First-principles data

Mo4Gd2O15 (P-1, triclinic) | r2SCAN meta-GGA | ρ: 4.88 g/cm^3 | formation energy ΔE_cp relative to the most competing phases: 0 meV per atom | atomization energy per atom: 6.07 eV atom⁻¹